Calculations on a neutral Si vacancy (site 4 of 4) in SnSi4 (space group Imma) (50-atom cell) with HSE06 yield a calculated largest energy gap near the Fermi level of 0.288 eV and a calculated E_gap (HOMO-LUMO) of 0.000 eV.
With r2SCAN, we obtain for an atomically thin sheet of Hf2Ta2S4TeSe3 (remark: doubtful) a WF of 5.03 eV.
With r²SCAN-L, we obtain for ZrPdIn2 (space group P4/mmm, #123) a density of states within about 0.4 eV of the Fermi energy of 0.459 states/eV per atom.
With r2SCAN, we obtain for a Pb_Sn center in TiSnTaSe6 (space group P3m1, #156) (1 out of 4) (remark: doubtful: it includes the strain energy of another functional's geometry) a substitution energy E_sub of 1.17 eV.
With r2SCAN, we obtain for the (100) surface of Rb2PdP2 (space group Cmcm) (13.0 Å film) a calculated band gap of 0.59 eV.
Calculations on Ba7Tl12Zn2S14 (space group P1, #1) (dopants far apart) with HSE06 yield a calculated largest energy gap near the Fermi level of 1.592 eV and a calculated E_gap (HOMO-LUMO) of 1.592 eV.
With MACE-MPA-0 (machine-learned potential), we obtain for RbLi2YCl6 (space group R-3, #148) an average volume per atom of 30.2 Å3/atom.
With PBEsol, we obtain for Na3Sr3Sb2Bi (space group P-62m, #189) an elastic-constant Debye temperature T_D of 229.7 K.
With SG4, we obtain for a Ca_Mg center in MgRu2Al3 (space group P4/mmm, #123) (1 out of 9) (remark: doubtful) a density of states within about 0.4 eV of the Fermi energy of 0.299 states/eV per atom.
With SevenNet-0 (machine-learned potential), we obtain for Ga substituting for In in Pd3InSn2 (space group C2/m) (1 in 6) a substitution energy E_sub of 0.01 eV.
Calculations on the (100) surface of ScAlO3 perovskite (space group Pnma) (7.8 Å film) with mBEEF yield a calculated smallest direct gap of 3.635 eV.
With r²SCAN+SOC, we obtain for the (10-10) surface of Pt5Al (space group P-62m) (16.6 Å film) a density of states within about 0.2 eV of the Fermi energy of 0.881 states/eV per atom.
With SCAN+rVV10, we obtain for the (1 0 0) surface of Zr2Rh2Ag (space group P4/mbm, #127) (d_slab = 7.5 Å) (remark: doubtful: it includes the strain energy of another functional's geometry) a specific surface energy of 2.18 J/m^2.
Calculations on a Mn_Nb center in niobium digermanide (NbGe2) (space group P3_212, #153) (1 out of 9) with HISS yield a density of states within about 0.4 eV of the Fermi energy of 0.266 states/eV per atom, a spin polarisation in the vicinity of the Fermi level of 4.91 % and a highest spin magnetic moment among all atomic sites of 4.069 μ_B.
With LDA, we obtain for ScMo2Al4 (space group I4/mmm) a density of states within about 0.4 eV of the Fermi energy of 0.477 states/eV per atom.
Calculations on a Hf_Nb center in TiNbAl2 (space group P4/mmm, #123) (1 out of 8) with r²SCAN+SOC yield a density of states within about 0.4 eV of the Fermi energy of 0.583 states/eV per atom.